Calculated properties

Ti at the Σ11 (113)[1-10] symmetric tilt grain boundary in fcc Cu, one solute atom per 0.85 nm²
functional: r²SCAN
remark: not checked against measurements
free-surface segregation energy from a substitutional site in bulk Cu (negative if bound) (solute left where the cleavage finds it): 0.29 eV